First-principles data

DFT-PBEsol predicts that the Al_Ga^{0} defect (site 2 of 6) in Ga3AlN3P (#156) (48-atom cell) has a density of electronic states g(E) within roughly 0.4 eV on either side of the Fermi level of 0.068 states/eV per atom.

DFT-HSE06 predicts that SrCa2Cu9 (C2/m) has a density of electronic states g(E) within roughly 0.4 eV on either side of the Fermi level of 0.333 states/eV per atom.

DFT-HSE06 predicts that BaNi2Ga2 (Cmcm) has a density of electronic states g(E) within roughly 0.4 eV on either side of the Fermi level of 0.468 states/eV per atom.

DFT (LDA) gives YCu4 (#139) a density of electronic states g(E) within roughly 0.4 eV on either side of the Fermi level of 0.445 states/eV per atom.